Computed values

| formula | symmetry | case | method | mean in-plane tensile surface stress [N/m] |
|---|---|---|---|---|
| zirconium lead oxide Zr$_{3}$PbO | Cmcm | (130) facet, terminated by Pb over 3 Zr | r2SCAN | 2.5 |